Calculated properties

Formula	Space group	System	Functional	Remark	Result
MgCN<sub>2</sub>(10-10) slab	R-3m	6.6 Å film	r²SCAN	-	average nearest-neighbor distance 1.424 Å; z<sub>max</sub> − z<sub>min</sub> of the slab's atomic positions 6.014 Å; minimum atomic pair distance r<sub>min</sub> 1.182 Å
Ti<sub>4</sub>Ru<sub>5</sub>Sn	P4/mmm	-	PET-OMat-S (machine-learned potential)	-	C<sub>44</sub> 88.56 GPa; isotropic Poisson ratio (VRH) 0.285; longitudinal sound velocity v<sub>l</sub> (polycrystalline) 6.106 km/s; aggregate shear-wave velocity V<sub>S</sub> 3.350 km/s; θ<sub>D</sub> from the mean sound velocity 450.4 K
Ag<sub>2</sub>Cu<sub>3</sub>Al<sub>8</sub>(1 1 0) slab	Cmmm	13.7 Å film	AM05	doubtful: it includes the strain energy of another functional's geometry	surface energy γ 1.20 J m⁻²
PbSnO<sub>3</sub>(1 0 0) slab	C2/m	6.3 Å film	HSE06	-	electron affinity 3.66 eV
GaAl<sub>4</sub>N<sub>5</sub>	I-4	-	PET-OMat-S+D3(BJ) (machine-learned potential)	-	B<sub>0</sub> 195 GPa
Ba<sub>2</sub>Mg<sub>2</sub>AlGa	Imma	-	PBEsol	-	ΔH<sub>f</sub> -0.23 eV atom⁻¹
Ba2Pt2Al	R-3m	(10-10) surface, 6.3 Å film	PET-OMat-S (machine-learned potential)	-	surface energy γ 0.59 J m⁻²
Sc<sub>2</sub>Pd<sub>5</sub>Au<sub>5</sub>	C2/m	-	r²SCAN	-	cell length a 12.28 Å; b lattice parameter 3.952 Å; lattice constant c 9.120 Å
Ga4AlAs5	Imm2	-	r²SCAN	-	cell length a 4.010 Å; b lattice parameter 20.04 Å; lattice constant c 5.668 Å; ρ 4.961 g cm⁻³; average nearest-neighbor distance 2.453 Å; minimum atomic pair distance r<sub>min</sub> 2.451 Å
Ba4IrCuZn2	P-6m2	(11-20) surface, 8.9 Å film	GAM	-	DOS within ~0.2 eV of E<sub>F</sub> 0.865 states/eV per atom
Ba<sub>4</sub>BiSe<sub>2</sub>	I4<sub>1</sub>/amd	point defect Zr<sub>Ba</sub>, 1 in 16	PBEsol	-	DOS within ~0.4 eV of E<sub>F</sub> 0.684 states/eV per atom
Ba<sub>2</sub>Au<sub>4</sub>AlGe<sub>3</sub>	P-4m2	point defect Ba<sub>i</sub><sup>0</sup>, 30-atom cell	HSE06	-	DOS within ~0.4 eV of E<sub>F</sub> 0.362 states/eV per atom
Zr<sub>3</sub>Cr<sub>2</sub>N<sub>5</sub>(1 0 0) slab	C2/m	17.5 Å film	PBEsol	-	DOS within ~0.2 eV of E<sub>F</sub> 0.349 states/eV per atom; spin polarisation in the vicinity of the Fermi level -25.16 %; largest single-site spin moment (m<sub>max</sub>) 2.165 Bohr magnetons
MgNi<sub>2</sub>P<sub>2</sub>(1 0 0) slab	I4/mmm	7.6 Å film	HSE06	-	vacuum work function 4.47 eV
Mn<sub>2</sub>Fe<sub>4</sub>PdNi<sub>5</sub>	P2/m	point defect V<sub>Ni</sub><sup>0</sup> (next to 6 Fe, 2 Mn, 3 Ni and 1 Pd), 24-atom cell	r²SCAN	doubtful: it relaxed to a cell whose proportions differ from the given one's by over 8%	DOS within ~0.4 eV of E<sub>F</sub> 0.630 states/eV per atom; spin polarisation in the vicinity of the Fermi level -52.91 %; total spin moment per cell 47.04 Bohr magnetons; largest single-site spin moment (m<sub>max</sub>) 3.837 Bohr magnetons
Ag<sub>4</sub>Cu	P4/mmm	-	r²SCAN	-	DOS within ~0.4 eV of E<sub>F</sub> 0.265 states/eV per atom
Au<sub>3</sub>Cu<sub>2</sub>(1 1 0) slab	I4/mmm	6.0 Å film	r²SCAN	-	DOS within ~0.2 eV of E<sub>F</sub> 0.314 states/eV per atom
SrNiF<sub>4</sub>	-	(010)-oriented film, about 7 Å thick (on the ordered crystal's own axes), with Cl for the outermost F	PBEsol	-	net magnetization 0.33 μ_B/atom
permingeatite (Cu<sub>3</sub>SbSe<sub>4</sub>)	-	point defect Ta<sub>Sb</sub>, 1 in 4	r²SCAN	-	DOS within ~0.4 eV of E<sub>F</sub> 0.317 states/eV per atom
Ca2Mn2O2SSe	P1	Al substituting for Mn (9-fold site), 1 in 8	PBEsol	doubtful: it relaxed to a cell whose proportions differ from the given one's by over 8%	total spin moment per cell 4.18 Bohr magnetons; largest single-site spin moment (m<sub>max</sub>) 3.604 Bohr magnetons
LaAuO<sub>3</sub>(1 0 0) slab	P2<sub>1</sub>/m	15.3 Å film	r²SCAN	-	electron affinity 2.39 eV
Ge2PtS2Te2	-	neutral Pt vacancy in a sheet, 35-atom cell, from the pure elements	r²SCAN+D3(BJ)-ATM	doubtful: it includes the strain energy of another functional's geometry	E<sub>f</sub> 2.67 eV
ZrFe6Ge6	P6/mmm	neutral Ge vacancy (site 2 of 3), 39-atom cell	r²SCAN	not the ground state	DOS within ~0.4 eV of E<sub>F</sub> 0.536 states/eV per atom; spin polarisation in the vicinity of the Fermi level -13.19 %; total spin moment per cell 41.33 Bohr magnetons; largest single-site spin moment (m<sub>max</sub>) 2.424 Bohr magnetons
Nb10Ge7	P-31m	neutral Ge vacancy (6-fold site), 34-atom cell	r²SCAN	-	average outward displacement of the defect's nearest neighbors -0.168 Å; maximum host-atom displacement 0.171 Å
PrZnSbO	P4/nmm	(101) surface, 7.5 Å film	PBEsol	-	largest single-site spin moment (m<sub>max</sub>) 1.956 Bohr magnetons
Fe<sub>2</sub>Ir<sub>2</sub>Mn<sub>2</sub>AlGa	P-4m2	-	HSE06	-	calculated band gap E<sub>g</sub> 0.00 eV
Hf6GaP2	P-62m	(10-10) surface, 18.5 Å film	optB88-vdW	doubtful: it includes the strain energy of another functional's geometry	surface energy γ 1.94 J m⁻²
InAu<sub>2</sub>Sb(1 0 0) slab	Pmmn	4.3 Å film	PBEsol	-	vacuum work function 4.32 eV
Pt3In2	P63/mmc	Pd substituting for Pt, 1 in 24	OFR2	doubtful	DOS within ~0.4 eV of E<sub>F</sub> 0.226 states/eV per atom
PdAgZn<sub>2</sub>(1 1 0) slab	P4/mmm	6.0 Å film	PBEsol	doubtful	DOS within ~0.2 eV of E<sub>F</sub> 0.416 states/eV per atom
B19 TiPt	Pmma	point defect Zr<sub>Ti</sub>, 12.5% Zr	r²SCAN	-	DOS within ~0.4 eV of E<sub>F</sub> 0.857 states/eV per atom
La<sub>3</sub>Rh<sub>2</sub>CuIn<sub>3</sub>(10-10) slab	P-62m	19.5 Å film	r²SCAN	-	DOS within ~0.2 eV of E<sub>F</sub> 0.605 states/eV per atom